Simulation summary

r²SCAN run on VPt2Al4 (R-3m, rhombohedral) finished: volume = 15 A^3/atom
r2SCAN+rVV10 run on C15H17N3O2 (P21, monoclinic) finished: E_hull = 201 meV per atom, atomisation energy per atom = 4.87 eV/atom, density = 1.44 g cm⁻³
r²SCAN run on La2PtAl3 (R-3m, rhombohedral) finished: worst-axis ρ_0λ = 18.1 ×10⁻¹⁶ Ω m²
r²SCAN run on Eu3GaO6 (Cmc21, orthorhombic), 151Eu Mössbauer spectrum finished: mean IS (vs. EuF3) = 1.5 mm/s